When HfTi5C6 (space group C2/m) is calculated with r2SCAN meta-GGA, the reflectance (450 nm) is 45 %, the reflectance (550 nm) is 45 %, the reflectance (633 nm) is 47 % and the reflectance (650 nm) is 47 %. We ran r2SCAN meta-GGA on orthorhombic Sr3In2Al2 (space group Immm, #71) and found that its reflectance (450 nm) is 45 %, its reflectance (550 nm) is 46 %, its reflectance (633 nm) is 51 % and its reflectance (650 nm) is 53 %. When tetragonal La6Sn3O2 (space group I4/mmm, #139) is calculated with r2SCAN meta-GGA, the reflectance (450 nm) is 42 %, the reflectance (550 nm) is 39 %, the reflectance (633 nm) is 41 % and the reflectance (650 nm) is 42 %. When monoclinic Ba3Zn2In4 (space group C2/m, #12) is calculated with r2SCAN meta-GGA, the reflectance (450 nm) is 50 %, the reflectance (550 nm) is 57 %, the reflectance (633 nm) is 59 % and the reflectance (650 nm) is 59 %. When cubic RbNa2Si17 (space group Fd-3m, #227) is calculated with r2SCAN meta-GGA, the reflectance (450 nm) is 37 %, the reflectance (550 nm) is 30 %, the reflectance (633 nm) is 23 % and the reflectance (650 nm) is 22 %. We ran r2SCAN meta-GGA on orthorhombic ordered SrIn0.5Ga1.5 (space group Fmmm, #69) and found that its reflectance (450 nm) is 39 %, its reflectance (550 nm) is 40 %, its reflectance (633 nm) is 53 % and its reflectance (650 nm) is 53 %. We ran r2SCAN meta-GGA on hexagonal Zr5CuPb3 (space group P63/mcm, #193) and found that its reflectance (450 nm) is 46 %, its reflectance (550 nm) is 48 %, its reflectance (633 nm) is 47 % and its reflectance (650 nm) is 46 %. When orthorhombic TiRu6Si5 (space group Cmmm, #65) is calculated with r2SCAN meta-GGA, the reflectance (450 nm) is 49 %, the reflectance (550 nm) is 44 %, the reflectance (633 nm) is 43 % and the reflectance (650 nm) is 43 %. We ran r2SCAN meta-GGA on tetragonal SrAu2ZnAl (space group I-4m2, #119) and found that its reflectance (450 nm) is 69 %, its reflectance (550 nm) is 71 %, its reflectance (633 nm) is 66 % and its reflectance (650 nm) is 67 %. When tetragonal Fe2NiGaN (space group P4/mmm, #123) is calculated with r2SCAN meta-GGA, the reflectance (450 nm) is 45 %, the reflectance (550 nm) is 49 %, the reflectance (633 nm) is 51 % and the reflectance (650 nm) is 51 %. We ran r2SCAN meta-GGA on hexagonal ScRh6GeP3 (space group P-6, #174) and found that its reflectance (450 nm) is 48 %, its reflectance (550 nm) is 51 %, its reflectance (633 nm) is 51 % and its reflectance (650 nm) is 50 %. We ran r2SCAN meta-GGA on orthorhombic VNiPt (space group Imm2, #44) and found that its reflectance (450 nm) is 70 %, its reflectance (550 nm) is 64 %, its reflectance (633 nm) is 62 % and its reflectance (650 nm) is 62 %. When trigonal Ba9Ge3N2 (space group P-3m1, #164) is calculated with r2SCAN meta-GGA, the reflectance (450 nm) is 37 %, the reflectance (550 nm) is 51 %, the reflectance (633 nm) is 41 % and the reflectance (650 nm) is 41 %. When tetragonal Zr5Co2Ir (space group I4/mcm, #140) is calculated with r2SCAN meta-GGA, the reflectance (450 nm) is 54 %, the reflectance (550 nm) is 56 %, the reflectance (633 nm) is 59 % and the reflectance (650 nm) is 59 %. We ran r2SCAN meta-GGA on tetragonal ScRh8 (space group I4/mmm, #139) and found that its reflectance (450 nm) is 69 %, its reflectance (550 nm) is 71 %, its reflectance (633 nm) is 76 % and its reflectance (650 nm) is 76 %. When Sr2Au2Bi (space group P4/mbm) is calculated with r2SCAN+rVV10, the reflectance (450 nm) is 42 %, the reflectance (550 nm) is 56 %, the reflectance (633 nm) is 60 % and the reflectance (650 nm) is 61 %. When orthorhombic YNi5Si2 (space group Immm, #71) is calculated with r2SCAN meta-GGA, the reflectance (450 nm) is 52 %, the reflectance (550 nm) is 57 %, the reflectance (633 nm) is 62 % and the reflectance (650 nm) is 63 %. We ran r2SCAN meta-GGA on tetragonal Sc5Ru4In (space group P4/mmm, #123) and found that its reflectance (450 nm) is 42 %, its reflectance (550 nm) is 48 %, its reflectance (633 nm) is 44 % and its reflectance (650 nm) is 43 %. We ran r2SCAN meta-GGA on La2Pd4InGa (space group P-3m1) and found that its reflectance (450 nm) is 37 %, its reflectance (550 nm) is 35 %, its reflectance (633 nm) is 52 % and its reflectance (650 nm) is 56 %. When monoclinic Sc3AuN (space group C2/c, #15) is calculated with r2SCAN meta-GGA, the reflectance (450 nm) is 38 %, the reflectance (550 nm) is 39 %, the reflectance (633 nm) is 38 % and the reflectance (650 nm) is 38 %. We ran r2SCAN meta-GGA on Sc3Rh2PdGa3 (space group P-62m) and found that its reflectance (450 nm) is 51 %, its reflectance (550 nm) is 52 %, its reflectance (633 nm) is 49 % and its reflectance (650 nm) is 49 %. We ran r2SCAN meta-GGA on tetragonal PuMo2Si2C (space group P4/mmm, #123) and found that its reflectance (450 nm) is 49 %, its reflectance (550 nm) is 50 %, its reflectance (633 nm) is 52 % and its reflectance (650 nm) is 52 %. We ran r2SCAN meta-GGA on La2Pd3 (space group Cmce) and found that its reflectance (450 nm) is 47 %, its reflectance (550 nm) is 45 %, its reflectance (633 nm) is 52 % and its reflectance (650 nm) is 52 %. We ran r2SCAN meta-GGA on hexagonal SrMg3Ag2 (space group P6/mmm, #191) and found that its reflectance (450 nm) is 76 %, its reflectance (550 nm) is 79 %, its reflectance (633 nm) is 78 % and its reflectance (650 nm) is 79 %.